Simulation summary

formula  space group  case  method  result
Zn3In2Ge3N8  Pm  neutral N vacancy (site 6 of 8), 32-atom cell, from the pure elements  r2SCAN  E_form 1.9 eV
AgAu5Ga  P4/mmm  neutral vacant Au site (Va_Au) (12-fold site), simulation box of 28 atoms  r2SCAN  density of electronic states g(E) within roughly 0.4 eV on either side of the Fermi level 0.298 states/eV per atom